Calculated properties

Crystal  Symmetry  Case  Theory  Remark  Work function [eV]
cubic BaBi3 (111) surface  Pm-3m  5.8 Å thick  HSE  doubtful  3.19
monoclinic PdAuCu3 (001) surface  C2/c  4.3 Å thick  r²SCAN  -  5.07
tetragonal SrRh2Sn2 (101) surface  I4/mmm  8.2 Å thick  MS-PBEl  -  3.90
hexagonal TaNiCu (11-20) surface  P-6m2  6.2 Å thick  rMS-RPBEl  -  4.63
tetragonal SrLaSi4 (100) surface  I-4m2  4.4 Å thick  HSE  -  3.06
tetragonal VAgAl2 (110) surface  P4/mmm  5.8 Å thick  r2SCAN+D3(BJ)-ATM  doubtful  4.27
trigonal CrV2MoN4 (11-20) surface  P3m1  6.8 Å thick  GGA-PBEsol  -  4.05
tetragonal IrRh4In5 (110) surface  P4/mmm  8.8 Å thick  HSE  -  4.53
L10 CoNi (110) surface  -  10.3 Å thick  WC  -  4.62
tetragonal Mg3IrAu2 (110) surface  P4/mmm  8.8 Å thick  r2SCAN+SOC  -  4.25
orthorhombic TaRh2 (010) surface  Cmmm  6.0 Å thick  optB88-vdW  -  4.59
monoclinic CoAg3Cu2 (100) surface  C2/m  16.4 Å thick  HSE12  doubtful  4.16